Calculated properties

Within G0W0 with the Bethe-Salpeter equation (from r2SCAN), Be2AlPN4 in Pnma (remark: estimated for the indirect exciton, with the direct one at 7.14 eV) is found to have a calculated G0W0+BSE optical gap of 7.04 eV.
Within r2SCAN, WSi in P4/nmm, No. 129 is found to have an elastic shear modulus of 181 GPa and a modulus of elasticity in tension of 440 GPa.
VMgN2 in P2/c, No. 13 was studied in r2SCAN, where its calculated VBM–CBM gap equals 0.1 eV.
Within r2SCAN, the (100) 3C-SiC surface (remark: may be polar) is found to have a surface energy of 3.6 J/m^2. In experiments on SiC (hexagonal, P63mc), the mean surface energy is 3 J/m².
Within r2SCAN+U, Ni2Zn2O5 in C2/m, No. 12 is found to have a density of 6.07 g/cm3.
Within r2SCAN, LaZrO2 in P-3m1 is found to have an atomic volume of 17 Å^3/atom.
CsCl-type OsHf was studied in r2SCAN, where its formation energy from the elements equals -0.8 eV per atom. When OsHf (Pm-3m) is measured, the formation enthalpy is -93.4 kJ/mol.
Within r2SCAN+rVV10, BiCu(CO3)2 in P21 is found to have an atomic volume of 12 Å^3/atom.
SnHgMn2 in C2/m, No. 12 was studied in r2SCAN+rVV10, where its magnetic moment equals 0.0 Bohr magnetons per atom.
CuCr2O4 in I41/amd was studied in r2SCAN+U, where its elastic shear modulus equals 83 GPa and its modulus of elasticity in tension equals 218 GPa.
Cr5Sn2S6 in P-3m1 was studied in r2SCAN, where its formation energy from the elements equals -0.6 eV per atom.
Within r2SCAN, AgMg2P2O8 in P-1, No. 2 is found to have an atomic volume of 12 Å^3/atom.
Within r2SCANh, CrNa3F5 in Cm, No. 8 is found to have a calculated minimum direct band gap of 3.09 eV and a density of 3.05 g/cm3.
Within r2SCAN, Mg4Na in I-4, No. 82 is found to have an atomic volume of 26 Å^3/atom.
Within r2SCAN, the (001) TcAs4 surface in C2/c, No. 15 is found to have a work function φ of 5.1 eV.
Within r2SCAN+rVV10, BPTeSe3 in P1, No. 1 is found to have a formation energy from the elements of -0.1 eV per atom.